Compound	System	Functional	Remark	Result
dissociation of C₇H₆O₃ into H⁺ and C₇H₅O₃⁻ in aqueous solution	ligand, in any protonation state: salicylate	ωB97M-V/C-PCM//B3LYP-D4 with no outer waters and a literature proton hydration energy	the same calculation in ωB97M-V/SMD missed its lab check	acidity constant pK_a at 25 °C 4.5
formation of neutral [BiF₂(OH)(H₂O)₂] from [BiF₂(H₂O)₅]⁺ in aqueous solution with release of H⁺ and 2 H₂O	-	ωB97M-V/SMD//B3LYP-D4 with no outer waters and a literature proton hydration energy	this method missed its lab check; the method's mean absolute error on like measurements is 4.1 log units	acidity constant pK_a at 25 °C -1.3; ΔG°_rxn(25 °C) -7.7 kJ/mol
conversion of [LaF₃(H₂O)₅] to [LaF₃(OH)(H₂O)₃]⁻ in water by H⁺ dissociation coupled with H₂O elimination	-	ωB97M-V/SMD//B3LYP-D4 with no outer waters and a literature proton hydration energy	this method missed its lab check; the method's mean absolute error on like measurements is 4.1 log units	acidity constant pK_a at 25 °C 13.2; ΔG°_rxn(25 °C) 75.6 kJ/mol
the aqueous equilibrium [NbOF2(OH)2(H2O)]⁻ ⇌ [NbOF2(OH)3]²⁻ + H⁺	-	ωB97M-V/SMD//B3LYP-D4 with 12 explicit outer waters plus a DLPNO-CCSD(T) correction found without them	the same calculation in ωB97M-V/SMD missed its lab check; the method's mean absolute error on like measurements is 1.9 log units	acidity constant pK_a at 25 °C 8.6
ionization of [TiO(H₂O)₅]²⁺ in water to H⁺ and the conjugate base [Ti(OH)₃(H₂O)₃]⁺	-	r2SCAN-D4/SMD//B3LYP-D4 with 12 explicit outer waters	the same calculation in ωB97M-V/SMD missed its lab check; the method's mean absolute error on like measurements is 2.6 log units	acidity constant pK_a at 25 °C -3.0
the aqueous equilibrium C4H4O5²⁻ ⇌ C4H3O5³⁻ + H⁺	ligand, in any protonation state: L-malate	LC-ωPBE-D3(BJ)/SMD//B3LYP-D4 with no outer waters and a literature proton hydration energy	the same calculation in ωB97M-V/SMD missed its lab check; the method's mean absolute error on like measurements is 3.8 log units	acidity constant pK_a at 25 °C 30.1
ionization of [TiCl₃(OH)(H₂O)₂] in water to its conjugate base [TiOCl₃(H₂O)₂]⁻ and H⁺	-	ωB97M-V/SMD//B3LYP-D4 with no outer waters and a literature proton hydration energy	this method missed its lab check; the method's mean absolute error on like measurements is 4.1 log units	acidity constant pK_a at 25 °C -4.3; ΔG°_rxn(25 °C) -24.3 kJ/mol
H⁺ release from [Bi(H₂O₂)(OH)(H₂O)₄]²⁺ yielding [Bi(HO₂)(OH)(H₂O)₃]⁺ + H₂O in water	ligand, in any protonation state: peroxide	DLPNO-CCSD(T)/CBS//B3LYP-D4 plus ωB97M-V/SMD solvation with no outer waters and a literature proton hydration energy	the same calculation in ωB97M-V/SMD missed its lab check; the method's mean absolute error on like measurements is 4.4 log units	acidity constant pK_a at 25 °C -3.6
reaction [MoO₂(C₆H₆O₇)(OH)]⁻(aq) ⇌ [MoO₂(C₆H₅O₇)(OH)]²⁻(aq) + H⁺(aq)	ligand, in any protonation state: citrate	ωB97M-V/C-PCM//B3LYP-D4 with no outer waters and a literature proton hydration energy	the same calculation in ωB97M-V/SMD missed its lab check	acidity constant pK_a at 25 °C 2.0
the aqueous equilibrium [Te(OH)6] ⇌ [TeO(OH)5]⁻ + H⁺	-	ωB97M-V/SMD//B3LYP-D4 with 12 explicit outer waters plus a DLPNO-CCSD(T) correction found without them	the same calculation in ωB97M-V/SMD missed its lab check; the method's mean absolute error on like measurements is 1.9 log units	acidity constant pK_a at 25 °C 6.1
the aqueous equilibrium [Pd(C3H4N2)(H2O)3]²⁺ ⇌ [Pd(C3H4N2)(OH)(H2O)2]⁺ + H⁺	ligand, in any protonation state: pyrazole	r2SCAN-D4/SMD//B3LYP-D4 with 12 explicit outer waters	the same calculation in ωB97M-V/SMD missed its lab check; the method's mean absolute error on like measurements is 2.6 log units	acidity constant pK_a at 25 °C 0.3
reaction [Pd(OH)₅(H₂O)]⁻(aq) ⇌ [Pd(OH)₆]²⁻(aq) + H⁺(aq)	-	DLPNO-CCSD(T)/CBS//B3LYP-D4 plus ωB97M-V/SMD solvation with no outer waters and a literature proton hydration energy	the same calculation in ωB97M-V/SMD missed its lab check; the method's mean absolute error on like measurements is 4.4 log units	acidity constant pK_a at 25 °C 11.5
ionization of [CrF₃(H₂O)₃] in water to its conjugate base [CrF₃(OH)(H₂O)₂]⁻ and H⁺	-	ωB97M-V/SMD//B3LYP-D4 with 12 explicit outer waters	this method missed its lab check; the method's mean absolute error on like measurements is 1.6 log units	acidity constant pK_a at 25 °C 6.0; ΔG°_rxn(25 °C) 34.1 kJ/mol
aqueous dissociation ([Zr(OH)₂(H₂O)₆]^2+ = [Zr(OH)₃(H₂O)₃]^+ + 2 H₂O + H^+)	-	r2SCAN-D4/SMD//B3LYP-D4 with no outer waters and a literature proton hydration energy	the same calculation in ωB97M-V/SMD missed its lab check; the method's mean absolute error on like measurements is 4.0 log units	acidity constant pK_a at 25 °C -3.5
dissociation of C₃H₅O₃⁻ into H⁺ and C₃H₄O₃²⁻ in water	ligand, in any protonation state: L-lactate	PBE0-D3(BJ)/SMD//B3LYP-D4 with no outer waters and a literature proton hydration energy	the same calculation in ωB97M-V/SMD missed its lab check; the method's mean absolute error on like measurements is 3.8 log units	acidity constant pK_a at 25 °C 29.0
formation of neutral [Cu(OH)(H₂O)] from [Cu(H₂O)₄]⁺ in aqueous solution with release of H⁺ and 2 H₂O	-	r2SCAN-D4/SMD//B3LYP-D4 with 12 explicit outer waters	the same calculation in ωB97M-V/SMD missed its lab check; the method's mean absolute error on like measurements is 2.6 log units	acidity constant pK_a at 25 °C 3.7
ionization of [Fe(NH₂OH)(H₂O)₅]²⁺ in water to H⁺ and the conjugate base [Fe(NH₂OH)(OH)(H₂O)₄]⁺	ligand, in any protonation state: hydroxylamine	ωB97M-V/C-PCM//B3LYP-D4 with no outer waters and a literature proton hydration energy	the same calculation in ωB97M-V/SMD missed its lab check	acidity constant pK_a at 25 °C 2.5
[Ru(NH₂OH)(H₂O)₅]3+ = [Ru(NH₂OH)(OH)(H₂O)₄]2+ + H+ (aqueous)	ligand, in any protonation state: hydroxylamine	LC-ωPBE-D3(BJ)/SMD//B3LYP-D4 with no outer waters and a literature proton hydration energy	the same calculation in ωB97M-V/SMD missed its lab check; the method's mean absolute error on like measurements is 4.1 log units	acidity constant pK_a at 25 °C -3.1
conversion of [MoO₂(C₂HO₄)₂(H₂O)₂] to [MoO₂(C₂H₂O₄)(C₂O₄)(OH)]⁻ in water by H⁺ dissociation coupled with H₂O elimination	ligand, in any protonation state: oxalate	PBE0-D3(BJ)/SMD//B3LYP-D4 with no outer waters and a literature proton hydration energy	the same calculation in ωB97M-V/SMD missed its lab check; the method's mean absolute error on like measurements is 4.1 log units	acidity constant pK_a at 25 °C -9.2
ionization of [Zn(C₃H₂O₄)(H₂O)₄] in water to its conjugate base [Zn(C₃H₂O₄)(OH)(H₂O)₃]⁻ and H⁺	ligand, in any protonation state: malonate	LC-ωPBE-D3(BJ)/SMD//B3LYP-D4 with no outer waters and a literature proton hydration energy	the same calculation in ωB97M-V/SMD missed its lab check; the method's mean absolute error on like measurements is 4.1 log units	acidity constant pK_a at 25 °C 14.3
the aqueous equilibrium [Ni(C3H2O4)(H2O)4] ⇌ [Ni(C3H2O4)(OH)(H2O)3]⁻ + H⁺	ligand, in any protonation state: malonate	PBE0-D3(BJ)/SMD//B3LYP-D4 with 12 explicit outer waters	the same calculation in ωB97M-V/SMD missed its lab check; the method's mean absolute error on like measurements is 2.2 log units	acidity constant pK_a at 25 °C 7.9
the aqueous equilibrium [Cu(H3SiO4)(H2O)5]⁺ ⇌ [Cu(H3SiO4)(OH)(H2O)3] + H2O + H⁺	ligand, in any protonation state: silicate	ωB97M-V/SMD//B3LYP-D4 with 12 explicit outer waters	this method missed its lab check; the method's mean absolute error on like measurements is 1.6 log units	acidity constant pK_a at 25 °C 8.3; ΔG°_rxn(25 °C) 47.4 kJ/mol
acid dissociation [Ni(HO₂)(H₂O)₅]⁺ ⇌ [Ni(HO₂)(OH)(H₂O)₄] + H⁺ in water	ligand, in any protonation state: peroxide	ωB97M-V/SMD//B3LYP-D4 with 12 explicit outer waters	this method missed its lab check; the method's mean absolute error on like measurements is 1.6 log units	acidity constant pK_a at 25 °C 8.5; ΔG°_rxn(25 °C) 48.4 kJ/mol
the aqueous equilibrium [FeF(H2O)5]⁺ ⇌ [FeF(OH)(H2O)4] + H⁺	-	ωB97M-V/SMD//B3LYP-D4 with no outer waters and a literature proton hydration energy	this method missed its lab check; the method's mean absolute error on like measurements is 4.1 log units	acidity constant pK_a at 25 °C 9.4; ΔG°_rxn(25 °C) 53.9 kJ/mol